DFT results

| crystal | symmetry | system | functional | remark | result |
|---|---|---|---|---|---|
| Ba<sub>2</sub>O<sub>9</sub>SrTi<sub>3</sub> | Pmm2, orthorhombic | uniaxial [010] strain of -1% | rigid-ion Morse (force field) | doubtful | lowest optical-branch frequency at the BZ center (negative for an imaginary mode) 102.4 cm⁻¹ |
| wurtzite-derived N<sub>2</sub>SiZn | - | - | MACE-MPA-0 (machine-learned potential) | - | cell volume per atom 10.6 Å³/atom |